Computed values

(110) Ag3InP2O8 surface in C2/m, outermost layer AgO (out of AgPO), subsurface P (out of AgPO) and 2 O | DFT-r2SCAN | isotropic surface stress f (tensile positive): 0.7 N/m
GaN, Mn-H pair (Mn_Ga–H_i) | DFT-r2SCAN | E_bind ((Mn_Ga-H_i)^{2+} formed from Mn_Ga^{+} + H_i^{+}, positive means attraction): -0.04 eV | E_bind ((Mn_Ga-H_i)^{+} formed from Mn_Ga^{0} + H_i^{+}, positive means attraction): 0.64 eV | E_bind ((Mn_Ga-H_i)^{0} formed from Mn_Ga^{-} + H_i^{+}, positive means attraction): 1.14 eV
YSi3N5 in P212121, interstitial N | DFT-HSE06 | (+/−) transition level above the valence band: 2.35 eV | (+/−) transition level below the conduction band: 2.80 eV | (−/3−) transition level above the valence band: 3.01 eV | (−/3−) transition level below the conduction band: 2.13 eV
Al in Im-3m, (100) surface, ending in Al over Al | DFT-r2SCAN | isotropic surface stress f (tensile positive): 2.1 N/m
Cs3AsS4 in Pnma, Cs vacancy, site 4c at 0.16 0.25 0.09, in the growth that favours it most | r2SCAN+rVV10 with HSE06 band edges (remark: further charges may be stable) | defect formation energy of the 0 charge state for EF at the valence band edge: 0.99 eV | defect formation energy of the -1 charge state for EF at the valence band edge: 2.08 eV
P2S7 in P2_1/c, As dopant on a S site (As_S), Wyck. 4e, frac. coords [0.4, 0.74, 0.66] | r2SCAN+rVV10 with HSE06 band edges | (+/0) donor level above the valence band: 0.76 eV | donor ionization energy (+/0): 2.20 eV | acceptor ionization energy (0/−): 1.91 eV | (0/−) acceptor level below the conduction band: 1.06 eV
Y2SrSi3O10 in P-1 | r2SCAN with HSE06 band edges | p-type Fermi-level pinning energy relative to the valence band maximum: 2.01 eV | n-type pinning energy below the conduction band minimum: 1.70 eV
YP5 in P21/m, interstitial H, in the growth that favours it most | r2SCAN with HSE06 band edges | defect formation energy of the +1 charge state for EF at the valence band edge: 0.59 eV | defect formation energy of the 0 charge state for EF at the valence band edge: 1.25 eV | defect formation energy of the -1 charge state for EF at the valence band edge: 2.41 eV
PdCa2O4 in Pbam, vacancy on the Pd sublattice (V_Pd), reservoirs: phases into which the host would decompose | r2SCAN with HSE06 band edges (remark: further charges may be stable) | defect formation energy of the +2 charge state for EF at the valence band edge: 5.97 eV | defect formation energy of the +1 charge state for EF at the valence band edge: 6.51 eV | defect formation energy of the 0 charge state for EF at the valence band edge: 5.75 eV | defect formation energy of the -1 charge state for EF at the valence band edge: 6.25 eV | defect formation energy of the -2 charge state for EF at the valence band edge: 7.90 eV | defect formation energy of the -3 charge state for EF at the valence band edge: 9.87 eV
BaSrPd2P2 in P-3m1, (10-12) surface, ending in P over Pd | DFT-r2SCAN | workfunction: 3.46 eV
Sn0.125Zr0.875O2 in P2_1/c, random solid solution | DFT-r2SCAN | volume per atom: 11.8 Å^3/atom
SrS3 in P-42_1m, Br dopant on a S site (Br_S), Wyckoff site 4e at 0.18, 0.68, 0.47, growth conditions giving the lowest defect formation energy | r2SCAN with HSE06 band edges | defect formation energy of the +1 charge state for EF at the valence band edge: 0.52 eV | defect formation energy of the 0 charge state for EF at the valence band edge: 1.29 eV | defect formation energy of the -1 charge state for EF at the valence band edge: 2.69 eV